Relaxed structures from a DFT study of these cases:
- C on O's site with added H near the interface of amorphous Al2O3 on amorphous InGaZnO4
- C on O's site near the interface of amorphous Al2O3 on amorphous InGaZnO4

They can include metastable forms and reference structures, such as a clean host or a free molecule. Learned potentials proposed many of the starting structures, and made any amorphous part.

A periodic cell (Al52CGa20In20O157Zn20, charge +1, net moment 1 μB), relaxed in r2SCAN:
270
Lattice="11 0 0 0 11 0 0 0 25.6374" pbc="T T T"
C 5.162 6.557 0.084
O 7.658 9.476 0.286
O 0.286 9.956 0.302
Ga 8.431 3.722 0.352
Zn 3.687 0.485 0.72
In 2.669 3.922 0.661
Zn 7.034 0.24 0.785
O 9.111 5.294 1.066
In 3.585 7.644 1.084
O 1.459 7.75 1.075
O 5.999 3.189 1.23
In 0.069 6.132 1.17
In 9.469 9.069 1.167
Ga 5.6 5.098 1.311
O 9.132 2.606 1.635
O 3.357 9.772 1.619
O 3.141 2.108 1.665
Zn 0.02 2.891 1.701
O 0.483 0.971 1.821
Zn 1.491 9.683 1.899
O 3.867 5.003 2.028
O 5.671 0.281 2.201
O 0.953 4.459 2.221
Ga 5.786 2.052 2.617
O 9.724 7.49 2.55
O 8.829 10.567 2.576
O 6.493 5.634 2.91
Zn 8.499 5.772 2.891
O 4.419 7.722 3.078
Ga 10.41 0.311 3.165
Ga 2.863 1.978 3.463
Zn 8.842 2.828 3.548
O 0.417 9.697 3.525
In 4.385 9.895 3.503
O 1.145 6.709 3.663
O 7.171 1.966 3.829
O 4.607 2.621 3.937
Zn 4.842 4.682 3.922
Ga 1.374 4.858 4.018
Ga 10.801 7.921 4.008
O 2.943 0.306 4.157
O 9.303 4.537 4.232
Zn 2.971 7.114 4.269
In 6.132 7.342 4.331
O 1.662 2.977 4.369
O 6.172 9.437 4.437
In 7.577 10.949 4.41
O 10.07 1.47 4.522
O 3.161 5.222 4.757
Zn 1.66 10.122 5.031
O 8.013 6.968 5.078
O 3.064 8.815 5.144
O 6.126 4.241 5.477
Ga 5.7 2.429 5.554
Zn 0.086 2.829 5.636
O 10.743 8.074 5.798
O 8.911 10.132 5.78
O 0.75 4.817 5.889
In 8.25 5.018 5.933
O 6.645 0.967 6.098
O 5.138 6.833 6.134
In 2.723 4.019 6.452
O 4.105 2.321 6.611
In 8.741 8.233 6.712
Zn 0.284 6.45 6.761
O 0.968 10.682 6.755
In 9.921 0.449 7.005
In 3.952 8.264 6.972
Zn 2.749 0.864 7.088
O 9.703 2.56 7.109
O 1.456 2.47 7.179
Zn 5.624 5.345 7.333
O 9.407 6.244 7.41
O 4.198 10.356 7.378
O 1.832 7.549 7.586
O 7.397 4.403 7.748
O 7.009 8.807 7.832
Ga 0.877 9.143 7.808
In 6.358 10.828 7.801
O 3.972 4.503 8.093
O 10.154 8.91 8.438
O 8.366 0.379 8.463
In 8.009 2.551 8.521
Ga 4.332 2.679 8.56
O 5.999 1.887 8.683
In 0.192 3.062 8.763
Zn 8.449 5.524 9.005
O 3.268 1.134 9.099
O 4.205 8.274 9.104
O 10.851 1.014 9.286
O 5.935 6.057 9.256
O 1.931 9.684 9.319
Ga 3.842 10.166 9.282
O 9.412 3.854 9.632
Zn 2.222 7.553 9.574
In 6.304 8.107 9.66
Zn 1.554 0.49 9.95
O 1.641 3.887 9.983
Ga 9.953 7.926 10.024
O 5.61 10.419 9.969
Ga 4.631 5.245 10.249
O 8.285 7.081 10.207
O 0.433 6.917 10.34
In 9.291 0.212 10.439
O 4.473 3.369 10.414
Zn 5.947 1.434 10.611
O 7.882 1.762 10.676
O 3.137 6.337 10.754
Ga 2.799 2.979 11.188
O 9.704 9.353 11.224
O 2.074 1.349 11.572
In 1.16 5.323 11.557
In 9.136 3.074 11.66
O 3.382 9.327 11.761
Zn 7.438 6.346 11.945
Ga 4.187 7.468 11.934
O 5.363 5.881 11.971
O 5.888 8.417 11.966
O 10.995 3.577 12.247
Zn 5.052 10.303 12.214
O 5.097 1.222 12.303
O 10.031 1.006 12.426
O 8.074 4.64 12.433
O 2.726 4.155 12.588
Ga 0.838 1.229 12.889
Ga 9.771 8.907 13.01
O 8.272 7.753 13.226
Ga 2.274 9.13 13.249
O 0.527 8.284 13.323
Zn 4.302 4.846 13.365
O 0.437 5.615 13.542
O 3.212 7.361 13.467
Ga 5.872 2.011 13.722
O 7.733 2.18 13.742
Ga 6.654 8.452 13.766
O 1.466 10.75 13.819
O 5.818 3.827 14.028
Al 0.048 3.962 14.034
Al 7.691 4.051 14.046
O 6.261 10.21 14.052
O 0.714 2.3 14.348
O 9.485 10.024 14.438
Al 0.603 6.985 14.54
In 9.337 1.161 14.689
O 9.395 3.751 14.787
O 7.405 5.566 15.016
O 3.014 9.237 15.088
O 5.673 7.601 15.193
O 4.053 5.675 15.315
Al 3.566 7.502 15.278
O 5.33 1.447 15.45
O 10.159 7.309 15.484
Al 1.833 10.457 15.565
O 1.899 6.753 15.663
Al 6.235 10.934 15.662
O 3.025 3.36 15.847
Al 5.754 5.656 15.778
O 0.647 4.244 15.882
Al 8.62 6.53 15.926
Al 9.744 9.043 15.892
Al 2.381 5.03 16.038
Al 1.349 2.488 16.075
O 7.911 0.315 16.172
O 2.2 0.97 16.321
O 8.125 8.283 16.254
O 0.35 9.718 16.343
Al 4.546 2.729 16.464
O 10.512 1.919 16.564
Al 9.828 3.645 16.616
O 5.694 4.083 16.8
O 5.503 9.773 16.772
Al 6.454 8.21 16.864
O 8.957 5.215 17.076
O 8.097 2.883 17.17
O 3.861 7.686 17.213
O 6.611 6.379 17.311
Al 7.293 4.4 17.534
Al 8.02 1.22 17.682
O 2.326 5.254 17.808
Al 4.105 9.333 17.756
O 2.62 10.152 17.761
O 4.248 1.884 18.034
O 1.552 2.618 18.072
Al 0.861 9.592 18.056
Al 2.546 1.035 18.183
Al 2.648 6.902 18.283
O 10.392 3.682 18.445
O 6.597 0.608 18.541
O 1.221 7.908 18.514
Al 10.88 1.905 18.637
O 6.727 8.492 18.643
O 10.143 9.177 18.676
O 0.738 0.226 18.819
O 9.31 0.994 18.839
Al 1.259 4.305 18.882
Al 7.227 6.778 19.04
O 8.972 6.795 19.176
O 7.499 4.765 19.256
Al 9.435 5.012 19.284
Al 10.607 7.508 19.348
Al 5.393 1.659 19.361
O 0.219 5.724 19.543
O 4.51 9.416 19.529
Al 6.38 10.005 19.656
Al 9.562 10.479 19.708
O 3.523 6.774 19.787
O 2.89 0.835 20.032
O 6.044 6.424 20.301
O 0.511 2.085 20.417
O 8.01 10.223 20.425
O 6.077 2.901 20.469
O 2.208 4.287 20.451
Al 1.165 0.34 20.634
Al 4.897 7.765 20.575
O 5.463 0.474 20.706
Al 6.212 4.713 20.83
Al 3.754 10.53 20.869
O 9.605 4.584 20.979
O 2.108 9.603 20.992
O 10.705 7.668 21.111
Al 3.093 5.791 21.216
O 10.501 10.58 21.17
O 6.112 8.921 21.272
Al 1.503 3.033 21.506
Al 10.978 5.74 21.575
Al 6.615 1.722 21.843
O 4.502 4.765 21.839
Al 1.242 8.253 21.797
O 1.638 6.481 21.999
Al 7.507 9.661 21.985
O 3.997 7.474 22.063
O 8.267 2.362 22.337
O 7.2 4.937 22.351
O 1.226 0.663 22.453
Al 8.867 4.183 22.492
O 2.853 2.531 22.618
O 0.562 4.019 22.598
O 3.92 10.849 22.708
O 6.929 0.125 22.849
Al 10.877 10.621 22.88
Al 4.24 3.491 23.036
O 5.634 2.417 23.142
O 9.832 5.852 23.051
O 8.438 8.841 23.228
O 0.542 9.024 23.308
Al 2.653 0.913 23.356
Al 4.196 7.914 23.693
Al 5.382 10.848 23.696
Al 9.334 7.312 23.794
Al 8.811 1.767 23.929
Al 6.69 5.581 23.911
O 5.543 9.084 24.087
O 10.128 0.597 24.174
O 9.466 3.5 24.237
Al 0.268 3.941 24.311
O 5.106 6.413 24.312
O 7.694 6.897 24.469
O 2.771 8.267 24.581
Al 7.155 8.563 24.57
O 4.212 3.6 24.81
O 6.929 4.219 24.937
O 2.224 0.492 24.973
Al 5.87 2.623 25.036
Al 1.027 8.499 25.01
O 5.209 0.811 25.154
O 7.599 1.75 25.209
O 1.173 5.137 25.238
O 10.322 7.667 25.222
O 0.695 2.589 25.395
Al 0.57 0.781 25.608

A periodic cell (Al52CGa20In20O157Zn20, charge +2, net moment 2 μB), relaxed in r2SCAN:
270
Lattice="11 0 0 0 11 0 0 0 25.6374" pbc="T T T"
O 0.238 9.931 0.234
Ga 8.359 3.675 0.294
O 7.589 9.485 0.335
In 2.508 3.877 0.484
Zn 6.892 0.267 0.686
Zn 3.614 0.493 0.714
O 8.939 5.294 1.039
In 10.914 6.095 1.125
O 1.292 7.719 1.114
O 5.82 3.158 1.2
Ga 5.606 5.054 1.171
In 3.381 7.5 1.188
In 9.444 9.068 1.169
O 3.769 5.359 1.343
O 3.083 2.184 1.628
O 9.084 2.606 1.612
O 3.319 9.726 1.587
Zn 10.983 2.84 1.71
O 0.426 0.919 1.76
Zn 1.453 9.779 1.836
O 5.571 0.28 2.141
O 0.908 4.451 2.163
Ga 5.765 2.023 2.61
O 9.692 7.451 2.555
O 8.845 10.511 2.616
O 6.388 5.565 2.81
Zn 8.457 5.752 2.93
O 4.436 7.679 3.032
Ga 10.419 0.281 3.174
Ga 2.865 1.993 3.434
In 4.368 9.877 3.448
Zn 8.82 2.799 3.533
O 0.445 9.683 3.512
O 1.214 6.702 3.666
O 7.154 1.907 3.795
O 4.61 2.655 3.914
Ga 1.368 4.842 3.957
Ga 10.844 7.897 3.96
O 2.93 0.301 4.082
Zn 5.054 4.683 4.075
O 9.289 4.507 4.219
O 1.633 2.961 4.328
Zn 3.027 7.069 4.336
In 6.129 7.374 4.344
O 6.176 9.441 4.366
In 7.632 10.912 4.434
O 10.059 1.473 4.489
O 3.24 5.132 4.562
Zn 1.691 10.101 5.023
O 7.986 6.897 5.051
O 3.121 8.807 5.121
O 6.24 4.139 5.525
Ga 5.712 2.349 5.553
Zn 0.09 2.794 5.636
O 10.741 8.033 5.749
O 0.815 4.825 5.838
O 8.95 10.123 5.828
In 8.314 4.968 5.977
O 6.669 0.902 6.086
O 5.088 6.762 6.09
In 2.753 3.966 6.351
O 4.109 2.253 6.563
Zn 0.344 6.45 6.731
In 8.784 8.201 6.711
O 1.003 10.653 6.754
In 3.984 8.256 6.981
In 9.954 0.422 7.094
Zn 2.75 0.838 7.111
O 9.705 2.551 7.11
O 1.46 2.461 7.157
Zn 5.652 5.345 7.397
O 9.467 6.219 7.394
O 4.215 10.34 7.382
O 1.865 7.553 7.58
O 7.434 4.438 7.803
O 7.013 8.752 7.796
In 6.39 10.797 7.811
Ga 0.919 9.143 7.852
O 3.974 4.464 7.975
O 8.373 0.363 8.508
Ga 4.346 2.685 8.53
O 10.188 8.894 8.454
O 6.016 1.885 8.65
In 8.028 2.558 8.554
In 0.227 3.061 8.772
Zn 8.544 5.527 9.034
O 3.291 1.137 9.098
O 4.227 8.263 9.101
O 10.873 0.99 9.265
O 5.923 6.056 9.288
O 1.962 9.684 9.348
Ga 3.869 10.155 9.292
Zn 2.267 7.515 9.579
O 9.449 3.839 9.654
In 6.331 8.103 9.671
O 5.652 10.399 9.939
Zn 1.58 0.489 9.973
O 1.649 3.902 10.001
Ga 9.998 7.947 10.076
O 8.325 7.09 10.213
O 4.495 3.384 10.374
Ga 4.696 5.248 10.368
O 0.476 6.926 10.374
In 9.321 0.224 10.486
Zn 5.968 1.406 10.576
O 7.897 1.775 10.69
O 3.186 6.345 10.791
Ga 2.829 2.99 11.172
O 9.748 9.364 11.283
O 2.074 1.38 11.575
In 1.194 5.333 11.613
In 9.138 3.077 11.71
O 3.424 9.333 11.774
O 5.412 5.891 12.039
Zn 7.498 6.378 11.981
Ga 4.227 7.479 11.972
O 5.931 8.42 11.982
O 5.152 1.222 12.279
O 10.972 3.653 12.297
Zn 5.076 10.304 12.275
O 10.057 1.014 12.438
O 8.107 4.67 12.478
O 2.791 4.165 12.565
Ga 0.856 1.256 12.913
Ga 9.808 8.936 13.09
O 8.315 7.775 13.261
Ga 2.298 9.124 13.254
Zn 4.328 4.841 13.428
O 0.549 8.285 13.395
O 3.235 7.369 13.493
O 0.564 5.619 13.642
Ga 5.942 2.017 13.689
O 7.809 2.204 13.76
Ga 6.694 8.454 13.8
O 1.496 10.759 13.798
O 5.865 3.821 14.033
Al 0.041 4 14.095
Al 7.718 4.093 14.095
O 6.274 10.211 14.055
O 0.736 2.353 14.351
Al 0.644 7.005 14.633
O 9.515 10.004 14.561
In 9.319 1.117 14.78
O 9.401 3.832 14.871
O 7.436 5.601 15.08
O 3.083 9.263 15.076
O 5.713 7.627 15.236
O 4.101 5.707 15.321
Al 3.617 7.533 15.304
O 5.33 1.46 15.385
Al 1.891 10.472 15.532
O 10.204 7.283 15.6
O 1.959 6.791 15.745
Al 6.193 10.942 15.662
O 3.038 3.386 15.767
Al 5.79 5.727 15.837
O 0.664 4.254 15.998
Al 2.438 5.05 16.047
Al 8.652 6.522 16.03
Al 9.814 9.023 16.047
Al 1.368 2.505 16.06
O 7.835 0.336 16.225
O 2.211 0.986 16.283
O 8.168 8.275 16.338
O 0.465 9.701 16.337
Al 4.58 2.782 16.376
O 10.493 1.888 16.536
Al 9.782 3.595 16.681
O 5.705 4.134 16.785
O 5.531 9.777 16.802
Al 6.498 8.236 16.928
O 8.932 5.192 17.211
O 8.048 2.863 17.252
O 3.943 7.689 17.281
O 6.621 6.41 17.393
Al 7.248 4.386 17.616
Al 7.888 1.197 17.765
O 2.501 5.212 17.827
Al 4.178 9.333 17.833
O 2.734 10.201 17.756
O 4.263 1.963 17.901
O 1.53 2.591 18.042
Al 0.99 9.61 18.041
Al 2.62 1.067 18.114
Al 2.711 6.884 18.303
O 10.328 3.553 18.497
O 10.173 9.12 18.512
O 6.463 0.595 18.648
Al 10.868 1.809 18.616
O 1.363 7.975 18.554
Al 1.175 4.307 18.666
O 6.723 8.528 18.716
O 0.837 0.209 18.836
O 9.295 0.861 18.773
O 0.152 5.764 18.963
Al 7.207 6.822 19.145
Al 9.462 5.079 19.191
O 7.447 4.782 19.34
O 8.945 6.864 19.313
Al 10.689 7.474 19.257
Al 5.082 1.575 19.439
O 4.551 9.389 19.643
Al 9.492 10.331 19.621
Al 6.378 10.024 19.749
O 3.317 0.946 19.887
O 3.465 6.755 19.916
O 0.452 1.932 20.441
O 5.914 2.886 20.447
O 1.957 4.225 20.352
O 5.967 6.444 20.389
O 7.991 10.192 20.462
Al 0.971 0.208 20.708
Al 4.842 7.81 20.706
Al 6.17 4.686 20.776
O 5.569 0.415 20.885
O 9.735 4.733 20.927
O 2.095 9.751 20.89
Al 3.75 10.541 20.907
O 0.05 7.527 21.003
Al 2.953 5.52 21.069
O 10.437 10.381 21.074
Al 1.313 3.001 21.473
O 6.18 8.834 21.489
Al 6.603 1.735 21.737
O 4.402 4.72 21.798
Al 0.014 5.804 21.766
Al 1.61 8.167 21.765
O 1.767 6.292 22.12
O 3.649 8.085 22.058
Al 7.609 9.659 22.084
O 8.246 2.389 22.2
O 7.178 4.876 22.325
Al 8.896 4.179 22.38
O 1.004 0.469 22.532
O 2.696 2.454 22.526
O 0.403 3.964 22.61
O 3.85 10.89 22.743
Al 4.137 3.372 22.927
Al 10.598 10.268 22.861
O 7.1 0.184 22.985
O 9.035 9.106 22.983
O 5.572 2.321 23.099
O 9.774 5.946 23.082
Al 2.464 0.839 23.325
O 0.717 8.847 23.277
Al 5.398 0.019 23.628
Al 9.329 7.497 23.719
Al 4.079 8.216 23.7
Al 8.623 1.638 23.8
Al 6.711 5.702 23.786
O 7.592 7.197 24.132
O 9.984 0.537 24.155
O 9.301 3.518 24.181
O 5.063 6.587 24.238
O 5.438 9.271 24.177
Al 0.087 3.911 24.31
O 4.1 3.545 24.689
O 2.782 8.169 24.807
O 2.158 0.529 24.991
Al 5.714 2.639 25.024
Al 0.974 8.431 25.031
O 6.697 4.52 25.093
Al 6.668 8.384 25.065
O 5.177 0.85 25.171
O 7.492 1.933 25.17
O 0.993 5.137 25.178
O 10.212 7.684 25.239
O 0.58 2.576 25.361
Al 0.435 0.75 25.504
C 5.344 6.901 25.543

A periodic cell (Al52CGa20In20O157Zn20, charge +3, net moment 1 μB), relaxed in r2SCAN:
270
Lattice="11 0 0 0 11 0 0 0 25.6374" pbc="T T T"
O 0.182 10.022 0.207
Ga 8.574 3.389 0.316
O 7.615 9.4 0.312
In 2.458 3.718 0.352
Zn 3.655 0.614 0.745
O 4.852 5.577 0.783
Zn 7.111 0.155 0.965
O 1.481 7.905 1.004
In 3.583 8.052 0.976
O 8.367 5.037 1.248
In 0.272 6.231 1.195
In 9.453 9.011 1.151
O 5.975 3.068 1.332
Ga 6.519 4.86 1.367
O 3.172 2.254 1.706
O 9.447 2.571 1.707
O 3.305 9.986 1.718
O 0.548 0.899 1.812
Zn 1.417 9.928 1.846
O 1.245 4.552 2.044
Zn 0.296 2.85 2.115
O 5.705 0.2 2.335
O 9.785 7.347 2.479
O 8.78 10.572 2.48
Ga 5.792 1.966 2.744
O 4.466 7.762 2.93
Ga 10.356 0.295 3.145
O 6.449 5.557 3.091
Zn 8.583 5.804 3.204
Ga 2.877 2.017 3.523
O 1.217 6.709 3.522
O 0.368 9.682 3.483
Zn 8.889 2.802 3.582
In 4.352 9.911 3.613
O 7.264 1.915 3.806
O 4.624 2.631 4.013
O 1.367 2.944 4.02
Ga 1.452 4.879 3.953
Ga 10.858 7.891 3.959
Zn 3.072 7.079 4.144
Zn 5.107 4.656 4.21
O 2.912 0.363 4.258
O 9.482 4.444 4.332
In 6.155 7.347 4.379
In 7.558 10.884 4.401
O 3.266 5.112 4.546
O 6.136 9.39 4.533
O 10.075 1.384 4.57
O 8.06 6.825 5.049
Zn 1.615 10.071 5.028
O 3.053 8.765 5.069
Zn 0.075 2.935 5.611
O 6.293 4.093 5.642
Ga 5.665 2.357 5.703
O 10.762 8.025 5.731
O 8.915 10.07 5.735
O 0.917 4.904 5.813
O 6.571 0.848 6.041
In 8.396 4.878 6.078
O 5.069 6.726 6.095
In 2.779 4.143 6.529
O 4.049 2.36 6.637
In 8.8 8.188 6.719
O 0.958 10.69 6.74
Zn 0.366 6.486 6.785
In 9.907 0.517 6.857
In 3.938 8.244 6.949
O 9.658 2.672 7.042
Zn 2.713 0.882 7.066
O 1.442 2.553 7.088
O 4.172 10.341 7.327
O 9.517 6.199 7.43
Zn 5.71 5.398 7.462
O 1.847 7.603 7.588
O 7.033 8.734 7.806
In 6.392 10.765 7.785
O 7.444 4.468 7.899
Ga 0.889 9.206 7.878
O 4.025 4.527 8.124
O 8.403 0.402 8.374
O 10.166 8.875 8.445
O 6.005 1.877 8.624
In 8.021 2.561 8.569
Ga 4.338 2.684 8.605
In 0.224 3.061 8.76
O 3.265 1.137 9.071
Zn 8.595 5.518 9.096
O 4.205 8.273 9.072
O 10.896 1.012 9.214
Ga 3.849 10.166 9.232
O 5.924 6.089 9.339
O 1.943 9.703 9.363
Zn 2.259 7.546 9.591
O 9.47 3.812 9.679
In 6.314 8.124 9.684
O 5.64 10.393 9.887
Zn 1.573 0.516 9.982
O 1.672 3.871 9.994
Ga 9.99 7.914 10.054
O 8.32 7.075 10.235
Ga 4.66 5.244 10.341
O 0.468 6.896 10.345
In 9.342 0.192 10.363
O 4.496 3.366 10.437
Zn 5.979 1.346 10.567
O 7.895 1.721 10.639
O 3.158 6.335 10.788
Ga 2.824 2.977 11.219
O 9.726 9.352 11.222
O 2.101 1.351 11.605
In 1.161 5.299 11.581
In 9.129 3.006 11.707
O 3.383 9.317 11.78
O 5.381 5.884 12.046
Zn 7.473 6.334 11.965
Ga 4.195 7.465 11.969
O 5.884 8.43 11.977
O 10.031 0.969 12.34
O 5.136 1.198 12.267
O 10.997 3.545 12.287
Zn 5.01 10.293 12.3
O 8.104 4.626 12.457
O 2.736 4.152 12.612
Ga 0.801 1.238 12.867
Ga 9.76 8.94 13.016
O 8.278 7.765 13.244
Ga 2.247 9.111 13.24
Zn 4.309 4.83 13.408
O 0.499 8.277 13.351
O 3.189 7.357 13.485
O 0.427 5.595 13.563
Ga 5.916 1.991 13.68
O 7.785 2.173 13.736
Ga 6.653 8.44 13.775
O 1.434 10.737 13.786
O 5.836 3.796 14.027
Al 10.998 3.957 14.066
Al 7.685 4.065 14.071
O 6.24 10.194 14.065
O 0.563 2.234 14.382
O 9.472 10.028 14.479
Al 0.588 6.97 14.553
In 9.328 1.144 14.767
O 9.357 3.791 14.861
O 7.4 5.571 15.068
O 2.997 9.233 15.101
O 5.679 7.604 15.229
O 4.049 5.682 15.327
Al 3.54 7.498 15.288
O 5.312 1.448 15.391
O 10.159 7.274 15.526
Al 1.792 10.444 15.518
O 1.885 6.744 15.684
Al 6.19 10.936 15.661
O 2.991 3.353 15.779
Al 5.745 5.707 15.813
O 0.628 4.226 15.908
Al 9.754 9.01 15.909
Al 2.373 5.022 16.03
Al 8.623 6.511 15.983
Al 1.317 2.479 16.058
O 7.832 0.342 16.231
O 2.146 0.948 16.279
O 8.142 8.27 16.306
Al 4.546 2.761 16.377
O 0.355 9.691 16.358
O 10.466 1.907 16.612
Al 9.767 3.626 16.665
O 5.665 4.118 16.787
O 5.501 9.768 16.793
Al 6.473 8.221 16.896
O 8.934 5.215 17.188
O 8.041 2.889 17.261
O 3.862 7.663 17.259
O 6.597 6.391 17.376
Al 7.225 4.41 17.586
Al 7.871 1.221 17.763
O 2.345 5.225 17.816
Al 4.106 9.319 17.756
O 2.643 10.163 17.783
O 4.213 1.919 17.903
O 1.52 2.587 18.037
Al 2.563 1.04 18.091
Al 0.896 9.573 18.062
Al 2.663 6.867 18.317
O 10.365 3.643 18.479
Al 10.834 1.846 18.569
O 1.264 7.9 18.555
O 6.443 0.612 18.657
O 6.732 8.512 18.681
O 10.171 9.144 18.691
O 0.764 0.217 18.815
O 9.254 0.936 18.824
Al 1.2 4.259 18.798
Al 7.198 6.81 19.112
O 7.421 4.777 19.323
Al 9.416 5.027 19.267
O 8.952 6.812 19.28
Al 5.035 1.57 19.441
Al 10.634 7.492 19.373
O 0.218 5.7 19.502
O 4.517 9.382 19.559
Al 6.354 10.002 19.683
Al 9.505 10.423 19.68
O 3.227 0.913 19.912
O 3.483 6.719 19.895
O 0.475 1.999 20.398
O 2.161 4.122 20.36
O 5.975 6.459 20.378
O 7.974 10.191 20.434
O 5.87 2.894 20.46
Al 1.015 0.285 20.631
Al 4.812 7.799 20.663
Al 6.17 4.712 20.786
Al 3.716 10.465 20.839
O 5.512 0.407 20.887
O 2.02 9.751 20.867
O 9.581 4.629 20.978
Al 2.985 5.512 21.094
O 10.869 7.627 21.126
O 10.403 10.551 21.173
O 6.112 8.877 21.388
Al 1.429 2.95 21.48
Al 10.985 5.742 21.58
Al 6.603 1.732 21.673
Al 1.499 8.178 21.75
O 4.447 4.744 21.868
O 1.723 6.344 22.001
O 3.624 8.19 21.991
Al 7.533 9.652 22.006
O 8.194 2.4 22.22
O 7.124 4.887 22.356
O 1.177 0.615 22.453
O 2.836 2.452 22.53
O 0.532 3.979 22.549
Al 8.81 4.16 22.452
Al 10.838 10.528 22.863
O 3.893 10.775 22.857
O 7.215 0.2 22.959
Al 4.245 3.363 22.961
O 5.565 2.129 23.12
O 9.828 5.801 23.098
O 8.467 8.803 23.235
O 0.63 8.976 23.246
Al 2.572 0.912 23.374
Al 3.971 8.981 23.471
Al 5.532 0.22 23.68
Al 8.585 1.528 23.746
Al 9.291 7.256 23.829
Al 6.62 5.541 23.902
O 10.052 0.576 24.089
O 5.596 9.352 24.093
O 9.363 3.463 24.181
Al 0.113 4.007 24.231
O 5.053 6.413 24.349
O 7.591 6.893 24.471
Al 7.128 8.609 24.518
O 4.144 3.458 24.73
O 2.785 8.74 24.668
O 2.176 0.636 25.019
O 6.77 4.193 24.972
Al 0.991 8.611 24.983
O 1.066 5.204 25.125
Al 5.801 2.628 25.182
O 10.304 7.641 25.23
O 5.247 0.865 25.29
O 7.645 1.764 25.276
O 0.628 2.658 25.328
Al 0.452 0.854 25.563
C 4.627 6.475 25.556
